O vacancy with added H near the amorphous Al$_{2}$O$_{3}$/amorphous InGa$_{3}$Zn$_{2}$O$_{8}$ interface, 0.8 Å into the amorphous InGa3Zn2O8 from interface 2 by HSE06 (remark: one site in one model; a metastable level; the passivant doesn't stay bonded at the defect; includes a wider rearrangement of the stack; this method missed its lab check) → +2/+1 trap level above the valence band edge of amorphous InGa$_{3}$Zn$_{2}$O$_{8}$ 1.61 eV